Simulation summary

| crystal | symmetry | theory | shear modulus [GPa] | modulus of elasticity in tension [GPa] |
|---|---|---|---|---|
| Al$_{3}$Ca$_{3}$N$_{5}$ | P$\bar{1}$ | r2SCAN+rVV10 | 66 | 168 |